Simulation summary

| compound | symmetry | case | expt. | functional | remark | result |
|---|---|---|---|---|---|---|
| monoclinic InGaAlN3 | Cc | - | - | MACE-MPA-0 (machine-learned potential) | - | bulk modulus 156 GPa |
| orthorhombic GeAl2O4 | Ama2 | point defect Al_Ge (q = 0), 42-atom cell, from the pure elements | - | HSE06 | - | formation energy -1.38 eV |
| trigonal Rb2KNb3O9 | P3m1 | - | - | N12 | - | bulk modulus 99 GPa |
| rhombohedral Mn2ZnC (11-20) | R-3m | 8.4 Å film | - | HSE06 | doubtful: it includes the strain energy of another functional's geometry | surface energy 1.92 J/m² |
| KIrS2 | - | (11-20) film, about 11 Å thick (on the ordered crystal's own axes), with Cs for the outermost K | - | PBEsol | - | mean distance to the nearest neighbour 2.519 Å; height between the outermost atoms 11.46 Å; distance from a replaced site to the nearest atom of the rest of the film 3.305 Å |
| TaSn3S7Se | P3m1 | neutral Se-on-S antisite (site 7 of 7), 36-atom cell, from the pure elements | - | HSE06+D3(BJ) | doubtful: it includes the strain energy of another functional's geometry | formation energy 0.30 eV |
| rhombohedral SrBi2Al2O7 | R32 | point defect Si_Bi, 1 in 8 | - | DD-RSH-CAM | - | computed widest gap near the Fermi level 3.901 eV; computed gap between filled and empty levels 3.901 eV; net spin moment of the cell 1 μB; largest spin moment on one atom 0.223 μB |
| SrPtZn | P4/nmm | (100) surface, 8.7 Å film | - | PBEsol | - | surface energy 0.93 J/m² |
| monoclinic ScAlGe | C2/m | - | - | LDA | doubtful: it includes the strain energy of another functional's geometry | formation energy -0.60 eV per atom |
| chalcopyrite ZnGeSb2 | - | point defect Te_Sb, 1 in 16 | - | LDA | doubtful: it includes the strain energy of another functional's geometry | substitution energy 0.15 eV |
| tetragonal BeCN2 (100) | I-4m2 | 5.9 Å film | - | PBEsol | - | surface energy 0.50 J/m² |
| CoAl3 | P42/mnm | (100) surface, 6.2 Å film | - | PBEsol | - | surface energy 2.09 J/m² |
| trigonal Pt4PdCu7 | P-3m1 | - | - | TPSS | - | formation energy -0.11 eV per atom |
| ramsdellite TiO2 | Pnma | (100) surface, 18.8 Å film | bulk TiO2 (phase not stated): band gap 3.0 eV (298 K) | HSE06 | - | computed band gap 4.23 eV |
| trigonal Mg2HgZnTe4 | P3m1 | point defect V_Mg (q = 0) (site 2 of 2), 32-atom cell, from the pure elements | - | PBEsol | - | formation energy 3.22 eV |
| trigonal Au3In4Sn2 | P-3m1 | point defect V_Sn (q = 0), 36-atom cell, from the pure elements | - | PBEsol | - | formation energy 0.89 eV |
| cubic Cs3TeO4F | P-43m | - | - | HSE06 | - | computed widest gap near the Fermi level 5.059 eV; computed gap between filled and empty levels 5.059 eV |
| rhombohedral BaPtAl2 | R3m | - | - | r2SCAN+rVV10 | - | formation energy -0.76 eV per atom |
| tetragonal MgLaAgSi2 | I-4m2 | point defect Ag_La (q = 0), 25-atom cell | - | MVS | - | density of states within about 0.4 eV of the Fermi level 0.272 states/eV per atom |
| cubic TiCrMnAl (110) | F-43m | 4.2 Å film | - | optB86b-vdW+SOC | doubtful | computed band gap 0.00 eV |
| tetragonal Zr3TiRh4 (110) | P4/mmm | 4.4 Å film | - | HSE06 | doubtful: it includes the strain energy of another functional's geometry | surface energy 1.58 J/m² |
| monoclinic AgCu7 | P2/m | point defect V_Cu (q = 0) (site 1 of 5), 32-atom cell, Cu-rich | - | optPBE-vdW | doubtful: it includes the strain energy of another functional's geometry | formation energy 0.84 eV |
| MoBiO4 | Pnc2 | (010) surface, 5.4 Å film | - | optB86b-vdW | - | magnetic moment 0.00 μB per atom |
| PdAu4Ag3 | - | (100) film, about 10 Å thick ({110} on the underlying tetragonal axes), with Cu for the outermost Ag | - | optB88-vdW | - | computed band gap 0.00 eV |
| orthorhombic Ir2Ni10Cu3Au | Pmmm | - | - | SevenNet-l3i5 (machine-learned potential) | - | formation energy 0.07 eV per atom |
| tetragonal Ni5SiAs | P4/mmm | point defect P_As, 1 in 4 | - | PBEsol | - | density of states within about 0.4 eV of the Fermi level 0.523 states/eV per atom |
| monoclinic In4AlP2Sb3 | Cm | - | - | PBEsol | - | elastic Debye temperature 240.4 K |
| tetragonal MnPd4 (001) | I4/m | 3.9 Å film | - | r²SCAN | not the ground state | work function 4.77 eV |
| NbCoCuIn | F-43m | (110) surface, 6.5 Å film | - | HSE06 | - | work function 4.49 eV |
| orthorhombic Rb2PtAs2 (100) | Cmcm | 9.9 Å film | - | r²SCAN | doubtful | work function 2.50 eV |
| monoclinic NiAu2Sn4 (001) | C2/m | 17.3 Å film | - | N12 | - | density of states within about 0.2 eV of the Fermi level 0.443 states/eV per atom |
| thortveitite-type Sc2Ge2O7 (110) | - | 10.3 Å film | - | r²SCAN | - | ionization energy 7.68 eV |